Simulation summary

The (101̄2) face of hexagonal HfSe in P6̄m2 was studied in r2SCAN+rVV10, where its γ_surf equals 1.7 J/m².